DFT results

Formula & Space group & System & Method & Result \\
\hline
Ti$_2$CN & P4/mmm & 8 GPa & DFT (LDA) & density of states within about 0.2 eV of the Fermi energy 0.294 states/eV per atom; average Fermi velocity 6.272 10⁵ m/s \\
hafnium zirconium titanium nitride (HfZr$_2$TiN$_4$) & C2/m & under uniaxial strain of +1% in the [001] direction & DFT-PBEsol & density of states within about 0.2 eV of the Fermi energy 0.363 states/eV per atom; E$_{strained}$ − E$_{unstrained}$ 1.194 meV per atom; uniaxial stress (tension positive) 3.555 GPa \\
YRu3Si2 & P6/mmm & -1% biaxial strain in the (0001) plane & DFT-PBEsol & calculated E$_{gap}$ 0.00 eV \\
ordered PtSn$_{0.5}$Si$_{0.5}$ & Pmn2$_1$ & (001) biaxial strain, ε = +1% & PET-OMAD-S (machine-learned potential) & E$_{strained}$ − E$_{unstrained}$ 2.128 meV per atom; average of the two in-plane principal stresses (tension taken as positive) 1.963 GPa \\
titanium molybdenum nitride (TiMoN$_2$) & P$\bar{6}$m2 & lattice fixed to that of ZrMoN$_2$ & PET-OMAD-S (machine-learned potential) & minimum optical phonon frequency ω$_{min}$ at the Γ point (imaginary modes negative) 179.9 1/cm \\
hafnium niobium zirconium silicide (HfNb$_2$ZrSi$_4$) & Pmmm & 10 GPa & DFT-PBEsol & density of states within about 0.2 eV of the Fermi energy 0.505 states/eV per atom \\
Ru-Pt compound Ru$_3$Pt & Pm$\bar{3}$m & lattice fixed to that of Fe$_3$Pt & DFT-PBEsol & incompressibility 548 GPa \\
Sn$_2$ZnGeO$_4$ & Cm & - & rev-vdW-DF2 & ρ$_{calc}$ 5.527 g cm⁻³; average nearest-neighbor distance 2.053 angstrom; lattice parameter a 5.432 angstrom; unit-cell parameter b 5.412 angstrom; lattice constant c 9.316 angstrom; angle β between the conventional lattice vectors a and c 105.4 degrees \\